Simulation summary

We ran PBEsol on Sb substituting for Bi (site 1 of 2) in Ni2InBi (space group P-6m2) (1 in 9) and found that its substitutional energy is -0.68 eV.

We ran r²SCAN+rVV10 on an As dopant on an O site (AsO) (4-fold site) in rhombohedral KSbP<sub>2</sub>O<sub>8</sub> (space group R-3, #148) (on 1 of 32 sublattice sites) (remark: doubtful: it includes the strain energy of another functional's geometry) and found that its substitutional energy is 6.25 eV.

When Ca substituting for Sc in AlB2-type ScB2 (space group P6/mmm) (1 in 8) is calculated with HSE06 (remark: doubtful: it includes the strain energy of another functional's geometry), the substitutional energy is 3.07 eV.

We ran r²SCAN on a Pb dopant on a Ga site (PbGa) in trigonal Ba<sub>2</sub>Mg<sub>6</sub>Ga<sub>3</sub> (space group P31m, #157) (on 1 of 9 sublattice sites) and found that its substitutional energy is -0.59 eV.

We ran HSE06 on a Se dopant on a B site (SeB) (9-fold site) in monoclinic Nb<sub>3</sub>B<sub>4</sub> (space group C2/m, #12) (on 1 of 20 sublattice sites) and found that its substitutional energy is 5.13 eV.

When a Ga dopant on an Al site (GaAl) (site 9 of 9) in tetragonal PtAgCuAl<sub>9</sub> (space group P4mm, #99) (on 1 of 36 sublattice sites) is calculated with HSE06, the substitutional energy is 0.06 eV.

When a Tl dopant on a Pb site (TlPb) in orthorhombic CsPbCl<sub>2</sub>Br (space group Cmmm, #65) (on 1 of 6 sublattice sites) is calculated with MACE-MPA-0 (machine-learned potential), the substitutional energy is 0.97 eV.

We ran rVV10 on a Nb dopant on a vanadium site (Nb<sub>V</sub>) in monoclinic V<sub>2</sub>CdCl<sub>6</sub> (space group C2/m, #12) (on 1 of 6 sublattice sites) (remark: not the ground state; doubtful: the cells may be in different spin or electronic states, so their differences needn't come from the stated change) and found that its substitutional energy is 0.79 eV.

When a Ba dopant on a La site (BaLa) in tetragonal LaPd<sub>5</sub>P (space group P4/mmm, #123) (on 1 of 4 sublattice sites) is calculated with HSE06, the substitutional energy is 1.93 eV.

We ran WC on a Si dopant on a Ga site (SiGa) (site 1 of 2) in orthorhombic InGa<sub>2</sub>AlAs<sub>4</sub> (space group Pmm2, #25) (on 1 of 8 sublattice sites) (remark: doubtful: it includes the strain energy of another functional's geometry) and found that its substitutional energy is 1.28 eV.

When a C dopant on a N site (CN) (site 1 of 3) in trigonal Al<sub>5</sub>BN<sub>3</sub>As<sub>3</sub> (space group P3m1, #156) (on 1 of 12 sublattice sites) is calculated with HSE06 (remark: doubtful: it includes the strain energy of another functional's geometry), the substitutional energy is 1.14 eV.

We ran r²SCAN on Ge substituting for Ga in SrMgZnGa2 (space group I-4m2) (1 in 10) and found that its substitutional energy is -0.36 eV.